Within transition-state theory on r2SCAN+rVV10, the reaction HfCp(NMe2)3 → C11H22HfN3* + H* (by C-H scission; HfCp(NMe2)3 = (cyclopentadienyl)tris(dimethylamido)hafnium) at a full inhibitor layer of butyl(dimethylamino)dimethylsilane (bound by SiMe2(nBu)(NMe2) → SiC8H20N* + ½ H2; 1.3 per nm²) on clean Cu(111) surface (cell footprint 1.48 nm², gas pressure set to 10 Pa) (remark: not checked against measurements; with estimated vibrations) is found to have an activation energy of the reaction from the adsorbed state, from the local Arrhenius slope at 250 °C of 1.09 eV, a log10 of the pre-exponential factor for the reaction from the adsorbed state in s⁻¹ at 250 °C of 12.7, a log10 of the forward rate constant from the adsorbed state (s⁻¹) at 250 °C of 2.3 and a log10 of the reactive sticking coefficient at 250 °C of -9.1.

the post-reactive complex in the gas-phase reaction of Co(CH<sub>2</sub>CHCH<sub>2</sub>)(CO)<sub>3</sub> with HCOOH to give Co(HCOO)(CO)<sub>3</sub> and CH<sub>3</sub>CHCH<sub>2</sub> (multiplicity = 1) was studied in ωB97X-D3(BJ), where its r_H–C (bond formed during the reaction) equals 1.10 Å and its bond order (Mayer) of the H–C bond formed on going from reactants to products equals 0.96.

Within ωB97M-V//PBE0-D3(BJ), the gas-phase reaction Bi(iPr)Cl2 → BiCl2 + iPr (remark: not checked against measurements) is found to have a bond strength as the dissociation enthalpy at T = 298 K of 188.6 kJ/mol, a reaction Gibbs free energy at 298 K and 1 bar of 133 kJ/mol, a reaction Gibbs free energy at 500 K and 1 bar of 94 kJ/mol and a reaction Gibbs free energy at 700 K and 1 bar of 56 kJ/mol.

Within LC-ωPBE + transition-state theory with a kT/h prefactor, an O_3≡Si• defect near the SiO<sub>2</sub>/Si(001) interface (model 3) (3.6 Å into the amorphous SiO2 from interface 2, total charge 0, reaction: Si• + H2 → Si-H + H) (remark: one path at one site in one model; the same calculation in HSE06 missed its lab check) is found to have a log10 of the forward rate constant (s⁻¹) from the ZPE-corrected barrier at 125 °C of 7.8, a log10 of the forward rate constant (s⁻¹) from the ZPE-corrected barrier at 400 °C of 10.1, a log10 of the reverse-reaction rate per second with zero-point vibrational energy correction, 125 °C of 10.3 and a log10 of the reverse-reaction rate per second with zero-point vibrational energy correction, 400 °C of 11.6.